formula & symmetry & system & functional & remark & magnetic moment per atom [μ_B/atom] \\
\hline
CsMoBr6 & R-3m & - & r2SCAN meta-GGA & - & 0.12 \\
FeGaI6 & Cm & - & PBEsol+SOC & - & 0.61 \\
Fe2WCSn & P4/mmm & - & DFT-LDA & - & 0.52 \\
MoRuIrO6 & P3m1, #156 & - & r2SCAN meta-GGA & - & 0.22 \\
Sr3NiPtO6 & R-3c & - & EV93 & - & 0.18 \\
CuMn2Se4 & C2/m, #12 & - & r2SCAN meta-GGA & - & 1.00 \\
KTiCl3 & P63/mmc, #194 & - & SCAN & doubtful & 0.24 \\
NbCo2 & P63/mmc, #194 & +1.6% biaxial strain in the (0001) plane & PBEsol+SOC & - & 0.33 \\